Simulation summary

Crystal & Symmetry & System & Method & Remark & Average in-plane true stress at 12% biaxial strain [GPa] & Average in-plane true stress at 14% biaxial strain [GPa] & Average in-plane true stress at 16% biaxial strain [GPa] & Average in-plane true stress at 18% biaxial strain [GPa] \\
\hline
GeTe (germanium telluride) & No. 160 & polar rhombohedral structure, in biaxial tension in (0001), equal strains in the plane, free along its normal & PBEsol & past the first instability in r2SCAN & 6.41 & 6.93 & 7.21 & 7.17 \\